DFT results

| Crystal | Space group | Functional | Colour CIELAB (L*) | Colour CIELAB (a*) | Colour CIELAB (b*) | Colour CIELAB (C*) |
|---|---|---|---|---|---|---|
| CaCuGe₃ | I4mm | r2SCAN | 80 | 2 | -2 | 2 |
| La₆Ir₄Pd | I-42m | r2SCAN | 77 | -2 | 2 | 3 |
| CoIn₂ | P4/mmm | r2SCAN | 77 | -1 | 7 | 7 |
| Ta₂Nb₅Mo₄ | C2/m | r2SCAN | 81 | 1 | 2 | 2 |